DFT results

Calculations on Ga on Al's site next to La on Al's site in alpha-Al2O3 (R-3c) (charge +1, spin 1/2, about C1 symmetry, nucleus: Al with 6 O at 1.79 to 2.04 Å, 2.0 Å from the atom with the most spin) with r2SCAN on HSE06 geometries (remark: the isotropic part lacks core polarization) yield an isotropic ²⁷Al hyperfine coupling a of -11.2 MHz and an axial ²⁷Al hyperfine coupling b (A∥ = a + 2b) of 0.58 MHz.
With PBEsol on HSE06 geometries, we obtain for the Sc-S pair (Sc_Al–S_N) in AlN (aluminium nitride) (charge 0, spin 1/2, about Cs symmetry, nucleus: Al with 4 N at 1.85 to 1.95 Å, 2.81 Å from the atom with the most spin) (remark: rough, as it's sensitive to the k-mesh; the isotropic part lacks core polarization) an isotropic ²⁷Al hyperfine coupling a of 4.95 MHz and an axial ²⁷Al hyperfine coupling b (A∥ = a + 2b) of 0.75 MHz.